compound, space group, theory, result
Y3Ru3GeAs2, P-62m, r²SCAN, atomic volume 18.2 Å^3/atom
NaHCl2, C2/m, DD-r2SCANH, calculated electronic band gap 9.13 eV